[vdW-DF2] CuIrS2 (P21/m), (100)-oriented surface, film thickness 11.8 Å: electron affinity = 4.83 eV
[PBEsol] RuCo2Ni2 (C2/m): volume = 11.0 Å³/atom
[r2SCAN+rVV10] Ti12SnPb3 (Imm2): density of states within about 0.4 eV of the Fermi level = 1.079 states/eV per atom, energy of mixing from Ti3Sn and Ti3Pb in the Cmcm structure = 0.264 meV/atom
[vdW-DF2] MgAu4Zn2Al (R-3m), Ge atom occupying an Al lattice site (Ge_Al), 1 out of 4 (remark: doubtful: it includes the strain energy of another functional's geometry): substitution energy = 1.09 eV